{"formula": "Ti2AlC", "sg": "P63/mmc", "case": "In diffusion via vacancies, substituting for Al, as a complex with a vacant Al site", "xc": "PBEsol on r2SCAN geometries", "remark": "the same calculation in r2SCAN missed its lab check; diffusion in real samples may be far faster", "activation energy of diffusion with equilibrium vacancies (against bulk Al) [eV]": 3.76}
{"formula": "vanadium aluminum carbide (V2AlC)", "sg": "P63/mmc", "case": "La diffusion via vacancies, substituting for Al, as a complex with a vacant Al site", "xc": "RPBE on r2SCAN geometries", "remark": "the same calculation in r2SCAN missed its lab check; may not be converged with the cell's size; diffusion in real samples may be far faster", "activation energy of diffusion with equilibrium vacancies (against bulk Al) [eV]": 2.67}
{"formula": "dinickel silicide (Ni2Si)", "sg": "Pnma", "case": "Fe diffusion via vacancies, substitutional on the Ni site, paired with a Ni vacancy, b < a < c setting, chemical potentials limited by the elemental phases or spontaneous vacancy formation, competing compounds neglected", "xc": "PBEsol on r2SCAN geometries", "remark": "the same calculation in r2SCAN missed its lab check; diffusion in real samples may be far faster", "activation energy of diffusion with equilibrium vacancies (Ni-rich) [eV]": 2.59, "activation energy of diffusion with equilibrium vacancies (Si-rich) [eV]": 1.65}
{"formula": "AuAl2", "sg": "Fm-3m", "case": "Y migration by the vacancy mechanism, on Al's site, paired with a vacancy of Al, rich limits set by the pure elements or spontaneous vacancies, ignoring other compounds", "xc": "PBEsol on r2SCAN geometries", "remark": "the same calculation in r2SCAN missed its lab check; may not be converged with the cell's size; diffusion in real samples may be far faster", "activation energy of diffusion with equilibrium vacancies (Au-rich) [eV]": 1.65, "activation energy of diffusion with equilibrium vacancies (Al-rich) [eV]": 2.32}
{"formula": "dititanium nitride (Ti2N)", "sg": "P42/mnm", "case": "Hf diffusion via vacancies, Ti sublattice, paired with V_Ti, rich limits at the elemental references or the onset of spontaneous vacancy formation, other compounds not considered", "xc": "RPBE on r2SCAN geometries", "remark": "the same calculation in r2SCAN missed its lab check; diffusion in real samples may be far faster", "activation energy of diffusion with equilibrium vacancies (Ti-rich) [eV]": 5.58, "activation energy of diffusion with equilibrium vacancies (N-rich) [eV]": 3.80}
{"formula": "titanium disilicide (TiSi2)", "sg": "Cmcm", "case": "Ni diffusion via vacancies, on the Ti site, paired with a V_Ti, axes a < c < b, rich limits from the pure elements or spontaneous vacancy formation, competing phases ignored", "xc": "DFT-r2SCAN", "remark": "this method missed its lab check; diffusion in real samples may be far faster", "activation energy of diffusion with equilibrium vacancies (Ti-rich) [eV]": 6.42, "activation energy of diffusion with equilibrium vacancies (Si-rich) [eV]": 5.01}
{"formula": "divanadium nitride (V2N)", "sg": "P-31m", "case": "Au diffusion via vacancies, substitutional on the V site, paired with a V vacancy, chemical potentials limited by the elemental phases or spontaneous vacancy formation, competing compounds neglected", "xc": "RPBE on r2SCAN geometries", "remark": "the same calculation in r2SCAN missed its lab check; diffusion in real samples may be far faster", "activation energy of diffusion with equilibrium vacancies (V-rich) [eV]": 4.52, "activation energy of diffusion with equilibrium vacancies (N-rich) [eV]": 3.24}
{"formula": "scandium trialuminide (Al3Sc)", "sg": "Pm-3m", "case": "Zr diffusion via vacancies, solute Zr substituted for Al plus an Al vacancy as the starting pair, whose minimum-energy configuration has Zr on the Sc site, rich conditions bounded by the pure elements or by vacancies forming spontaneously, ignoring competing phases", "xc": "RPBE on r2SCAN geometries", "remark": "the same calculation in r2SCAN missed its lab check; an upper bound; diffusion in real samples may be far faster", "activation energy of diffusion with equilibrium vacancies (Al-rich) [eV]": 2.29, "activation energy of diffusion with equilibrium vacancies (Sc-rich) [eV]": 1.70}
{"formula": "titanium nitride (TiN)", "sg": "Fm-3m", "case": "Bi diffusion via vacancies, Ti sublattice, paired with V_Ti, rich limits at the elemental references or the onset of spontaneous vacancy formation, other compounds not considered", "xc": "PBEsol on r2SCAN geometries", "remark": "the same calculation in r2SCAN missed its lab check; diffusion in real samples may be far faster", "activation energy of diffusion with equilibrium vacancies (Ti-rich) [eV]": 5.76, "activation energy of diffusion with equilibrium vacancies (N-rich) [eV]": 3.23}
{"formula": "nickel disilicide (NiSi2)", "sg": "Fm-3m", "case": "Cr diffusion via vacancies, Ni sublattice, paired with V_Ni, rich limits at the elemental references or the onset of spontaneous vacancy formation, other compounds not considered", "xc": "optB86b-vdW on r2SCAN geometries", "remark": "the same calculation in r2SCAN missed its lab check; diffusion in real samples may be far faster", "activation energy of diffusion with equilibrium vacancies (Ni-rich) [eV]": 5.55, "activation energy of diffusion with equilibrium vacancies (Si-rich) [eV]": 4.57}
{"formula": "ruthenium monosilicide (RuSi)", "sg": "Pm-3m", "case": "Li diffusion via vacancies, Si sublattice, paired with V_Si, rich limits at the elemental references or the onset of spontaneous vacancy formation, other compounds not considered", "xc": "optB86b-vdW on r2SCAN geometries", "remark": "the same calculation in r2SCAN missed its lab check; may not be converged with the cell's size; diffusion in real samples may be far faster", "activation energy of diffusion with equilibrium vacancies (Ru-rich) [eV]": 2.49, "activation energy of diffusion with equilibrium vacancies (Si-rich) [eV]": 3.09}
{"formula": "rhodium (Rh)", "sg": "Fm-3m", "case": "Be diffusion via vacancies, substituting for Rh, as a complex with a vacant Rh site", "xc": "optB86b-vdW on r2SCAN geometries", "remark": "the same calculation in r2SCAN missed its lab check on differences between solutes", "activation energy of diffusion with equilibrium vacancies [eV]": 3.21, "activation energy of diffusion at a fixed vacancy concentration [eV]": 1.17}
{"formula": "Mo", "sg": "Im-3m", "case": "Cd migration by the vacancy mechanism, on Mo's site, paired with a vacancy of Mo", "xc": "PBEsol on r2SCAN geometries", "remark": "the same calculation in r2SCAN missed its lab check on differences between solutes", "activation energy of diffusion with equilibrium vacancies [eV]": 3.87, "activation energy of diffusion at a fixed vacancy concentration [eV]": 0.89}
{"formula": "NbN", "sg": "P-6m2", "case": "K migration by the vacancy mechanism, on Nb's site, paired with a vacancy of Nb, rich limits set by the pure elements or spontaneous vacancies, ignoring other compounds", "xc": "optB86b-vdW on r2SCAN geometries", "remark": "the same calculation in r2SCAN missed its lab check; a structure wasn't relaxed in its final electronic state; diffusion in real samples may be far faster", "activation energy of diffusion with equilibrium vacancies (Nb-rich) [eV]": 5.99, "activation energy of diffusion with equilibrium vacancies (N-rich) [eV]": 3.32}
{"formula": "molybdenum monocarbide (MoC)", "sg": "P-6m2", "case": "Ag diffusion via vacancies, Mo sublattice, paired with V_Mo, rich limits at the elemental references or the onset of spontaneous vacancy formation, other compounds not considered", "xc": "DFT-r2SCAN", "remark": "this method missed its lab check; diffusion in real samples may be far faster", "activation energy of diffusion with equilibrium vacancies (Mo-rich) [eV]": 8.43, "activation energy of diffusion with equilibrium vacancies (C-rich) [eV]": 8.00}
{"formula": "Ru2Al3", "sg": "I4/mmm", "case": "Cr diffusion via vacancies, Al sublattice, paired with V_Al, rich limits at the elemental references or the onset of spontaneous vacancy formation, other compounds not considered", "xc": "PBEsol on r2SCAN geometries", "remark": "the same calculation in r2SCAN missed its lab check; an upper bound; diffusion in real samples may be far faster", "activation energy of diffusion with equilibrium vacancies (Ru-rich) [eV]": 2.63, "activation energy of diffusion with equilibrium vacancies (Al-rich) [eV]": 3.75}
{"formula": "Zr", "sg": "P63/mmc", "case": "Zn migration by the vacancy mechanism, on Zr's site, paired with a vacancy of Zr", "xc": "PBEsol on r2SCAN geometries", "remark": "the same calculation in r2SCAN missed its lab check on differences between solutes", "activation energy of diffusion with equilibrium vacancies [eV]": 3.03, "activation energy of diffusion at a fixed vacancy concentration [eV]": 0.85}
{"formula": "ScAl", "sg": "Pm-3m", "case": "W migration by the vacancy mechanism, starting from W on Sc's site and a vacancy of Sc, whose lowest pair has W moved to Al's site, rich limits set by the pure elements or spontaneous vacancies, ignoring other compounds", "xc": "DFT-r2SCAN", "remark": "this method missed its lab check; diffusion in real samples may be far faster", "activation energy of diffusion with equilibrium vacancies (Sc-rich) [eV]": 2.54, "activation energy of diffusion with equilibrium vacancies (Al-rich) [eV]": 1.56}
{"formula": "NbSi2", "sg": "P6222", "case": "Sn migration by the vacancy mechanism, on Si's site, paired with a vacancy of Si, rich limits set by the pure elements or spontaneous vacancies, ignoring other compounds", "xc": "optB86b-vdW on r2SCAN geometries", "remark": "the same calculation in r2SCAN missed its lab check; diffusion in real samples may be far faster", "activation energy of diffusion with equilibrium vacancies (Nb-rich) [eV]": 2.14, "activation energy of diffusion with equilibrium vacancies (Si-rich) [eV]": 2.94}
{"formula": "palladium silicide (Pd2Si)", "sg": "P-62m", "case": "Ru diffusion via vacancies, Pd sublattice, paired with V_Pd, rich limits at the elemental references or the onset of spontaneous vacancy formation, other compounds not considered", "xc": "PBEsol on r2SCAN geometries", "remark": "the same calculation in r2SCAN missed its lab check; diffusion in real samples may be far faster", "activation energy of diffusion with equilibrium vacancies (Pd-rich) [eV]": 3.12, "activation energy of diffusion with equilibrium vacancies (Si-rich) [eV]": 1.97}
{"formula": "platinum dialuminide (PtAl2)", "sg": "Fm-3m", "case": "Fe diffusion via vacancies, Al sublattice, paired with V_Al, rich limits at the elemental references or the onset of spontaneous vacancy formation, other compounds not considered", "xc": "optB86b-vdW on r2SCAN geometries", "remark": "the same calculation in r2SCAN missed its lab check; diffusion in real samples may be far faster", "activation energy of diffusion with equilibrium vacancies (Pt-rich) [eV]": 1.91, "activation energy of diffusion with equilibrium vacancies (Al-rich) [eV]": 3.24}
{"formula": "hafnium (Hf)", "sg": "P63/mmc", "case": "Re diffusion via vacancies, substituting for Hf, as a complex with a vacant Hf site", "xc": "RPBE on r2SCAN geometries", "remark": "the same calculation in r2SCAN missed its lab check on differences between solutes", "activation energy of diffusion with equilibrium vacancies [eV]": 3.00, "activation energy of diffusion at a fixed vacancy concentration [eV]": 0.76}